DFT results

[transition-state theory on ωB97M-V//r²SCAN+rVV10] Si(100)-2×1:H, with a single H on every dimer atom, SiH3(NSi2H6) adsorbed, 1.18 nm² slab cell, gas phase at 10 Pa (remark: not checked against measurements): log10 of the equilibrium fractional coverage by the intact molecule at 250 °C, ignoring reactions = -8.1